Calculated properties

reaction Rh(EtCp)(cod)* → Rh(cyclo[CH2CH2CHCHCH2CHCHCH])(EtCp)* + H* on Rh(211) precovered with 1.1 (EtCp) per nm², 1.78 nm² cell, cod: 1,5-cyclooctadiene | harmonic transition-state theory on rev-vdW-DF2 (remark: this method missed its lab check on clean surfaces' barriers; may be too fast, as any rise to the separated fragments isn't counted) | log10 of the reaction probability per collision from the gas (300 °C, if the layer doesn't block it) 0.0
aqueous oxidation of a corner SiF-Si linkage in an H-terminated 10-atom Si cluster that represents the (111) surface, by the HO₂⁻ ion, 3 additional explicit water molecules, 1 M etchant, stepwise oxidation | r2SCAN-D4/SMD//B3LYP-D4 (remark: this method missed its lab check) | Gibbs energy of the intermediate relative to the separated reactants (with the bond whole, 25 °C) 5.4 kJ/mol | Gibbs energy of the second transition state relative to the separated reactants (Si-O forms, Si-Si breaks, O-O breaks and H transfer, 25 °C) 7.7 kJ/mol
(100) LiF surface, ligand transfer F* + SiI(CH3)3 → I* + SiF(CH3)3, which hands I to a top Li atom (originally bonded to 5 F), in-plane supercell area: 1.18 nm2 | transition-state theory on HSE06-D3(BJ)//r2SCAN+rVV10 (remark: r2SCAN+rVV10 missed its lab check on barriers; the products lie above the transition state) | log10 of the rate constant of crossing the barrier in s⁻¹ (from the adsorbed state, 150 °C) -3.1 | log10 of the rate constant of crossing the barrier in s⁻¹ (from the adsorbed state, 250 °C) -0.1 | log10 of the rate constant of crossing the barrier in s⁻¹ (from the adsorbed state, 350 °C) 1.9
anatase TiO2 [I41/amd], N on O's site next to N on O's site, charge -1, spin 1/2, about C1 symmetry, nucleus: N with 3 Ti at 1.96 to 2.05 Å, part of the defect and with the most spin | r2SCAN on HSE06 geometries (remark: this charge is never the stable one) | quadrupole coupling eQVzz/h of ¹⁴N 5.42 MHz | net spin on the atom (in its Voronoi cell) 0.740 electrons
amorphous phase of Hf₂Si₂O₅N₂, reaction Hf-O + H2 → Hf-H + H-O of one molecule with one Hf-O bond, at one 1.96 Å bond picked for a low transition state, with the attacked Hf bonded to 4 O and 2 N, and the leaving O to 1 Si and 1 Hf at an angle of 131° to the bond | PBE0-D3(BJ) on r2SCAN+rVV10 geometries (remark: not checked against measurements; a learned potential made the glass; the search is unsure in glasses with a metal) | energy of the molecule beside the bond before it reacts (relative to the free gas and the empty glass) 0.18 eV
gaseous NiCl2(OH2), name: aquadichloronickel | G0W0@ωB97X-D3(BJ)//ωB97X-D3(BJ) (remark: not checked against measurements) | binding energy of occupied level 13 (counted from the highest, with levels of like energy grouped) 13.4 eV | binding energy of occupied level 14 (counted from the highest, with levels of like energy grouped) 13.9 eV | binding energy of occupied level 15 (counted from the highest, with levels of like energy grouped) 13.9 eV | binding energy of occupied level 16 (counted from the highest, with levels of like energy grouped) 13.9 eV | binding energy of occupied level 17 (counted from the highest, with levels of like energy grouped) 14.6 eV | binding energy of occupied level 18 (counted from the highest, with levels of like energy grouped) 15.1 eV
reaction H₂O + Sc(OH)₂(NHScCl₂(H₂O))(H₂O) → Sc(OH)₂(NH₂)(H₂O) + ScCl₂(OH)(H₂O) in water, 1 molar in pure water, molecules treated as undissociated, explicit solvent omitted | DLPNO-CCSD(T)/CBS//B3LYP-D4 plus ωB97M-V/SMD solvation (remark: checked against only a few measurements) | Gibbs energy of reaction at 25 °C -46.2 kJ/mol
an N vacancy with added H near the interface of SiO2 on GaN(1-100), 0.5 Å into the GaN from interface 1 | hybrid DFT (HSE06) (remark: one site in one model) | net spin moment (charge state -2) 0.00 μB | length of the H atom's shortest bond, to Ga (charge state -2) 1.528 Å | intrinsic atomic orbital (IAO) charge of the H atom (charge state -2) -0.11 e